[DFT-r2SCAN] ZnBi2Se4, point defect As_Se (next to 3 Zn) in a sheet, 25% As (remark: doubtful): vacuum work function = 5.67 eV
[PBEsol+D3] InGa3Se4, point defect Zn_In in a sheet, 1 in 4 (remark: doubtful: a missing or small moment may come from starting with too little spin, or none): vacuum work function = 5.18 eV